Computed values

When In7AsP6 in R3 is calculated with DD-RSH-CAM with spin-orbit coupling, the theoretical band gap is 1.3 eV.

We ran r²SCAN+rVV10 on caesium aluminium molybdate in P-3m1 and found that its E_f is -2.5 eV/atom.

When LiSc6RhBr12 in R-3 is calculated with HSE06, the theoretical minimum direct energy gap is 0.69 eV.

We ran HSE06 on Na2HgSe2 in C2/m and found that its theoretical band gap is 2.5 eV.

We ran r2SCAN on Pb4SiS5 in P1 and found that its cell volume per atom is 27 Å³ per atom.

We ran r²SCAN+rVV10 on the (11-1) face of AsPO5 in C2/c (remark: may be polar) and found that its surface energy per unit area is 1.2 J/m².

When rock salt zinc monoxide in Fm-3m is calculated with HSE06, the theoretical band gap is 2.7 eV. In the lab, ZnO (phase not stated) shows a band gap of 3.4 eV (Zn-excess phosphor).

We ran r²SCANh on Mg15BeSnSi15As24P8 in P1 and found that its signed distance to the hull of all other phases (positive above) is 25 meV per atom.

When the (110) face of Mn3B in P4_2/n is calculated with r2SCAN, the surface energy per unit area is 2.2 J/m².

When the (0001) face of Cu2HfI6 in P-3 is calculated with r²SCAN+rVV10, the surface energy per unit area is 0.1 J/m².

When the (110) face of SrLaAlTiO6 in F-43m is calculated with r2SCAN, the valence band maximum below the vacuum level is 6.4 eV.

When Ta2SiB2 in Pmmn is calculated with r2SCAN, the E_f is -0.7 eV/atom.

We ran r2SCAN on TiMoCoSi2 in Imm2 (remark: the magnetic order is undecided) and found that its net spin moment is 0.0 μ_B/atom.

We ran r2SCAN on CaMgS2 in Pmmn and found that its E_f is -2.0 eV/atom.

When W26C27 in Amm2 is calculated with r2SCAN, the bulk modulus K is 381 GPa.

We ran PBEsol on W2Os3Ir3 in P2_1/m and found that its bulk modulus K is 391 GPa.

When the (20-3) face of ScZr11N16 in Cm (slab: large) is calculated with r2SCAN, the energy of fluorine adsorption with the regularized-restored SCAN (r²SCAN) functional is 0.07 eV.

When C11b niobium disilicide in I4/mmm is calculated with r2SCAN, the E_f is -0.4 eV/atom. As measured, NbSi2 (P6222) has a formation enthalpy of -138 kJ/mol, or -0.477 eV/atom (298 K).

When NaZn2Ta2F15 in R-3c is calculated with r2SCAN, the E_f is -3.2 eV/atom.

We ran r2SCAN on Sr2Th3Sn3C in P6_3/mcm and found that its net spin moment is 0.0 μ_B/atom.

We ran r2SCAN on PdInSn in F-43m and found that its calculated density is 8.50 g/cm^3, its signed distance to the hull of all other phases (positive above) is -18 meV per atom, its atomization energy per atom is 3.67 eV/atom and its electronic density of states at the Fermi level N(E_F) is 0.33 per eV per atom.

We ran r²SCAN+rVV10 on Ag13Cu10Te3I21 in Pmm2 and found that its bulk modulus K is 27 GPa.

We ran revTPSS on Au2Nb4N3 in R-3m and found that its E_f is -0.8 eV/atom.

We ran r2SCAN on the (001) face of hafnium zirconate in I4_1/a and found that its surface energy per unit area is 1.4 J/m².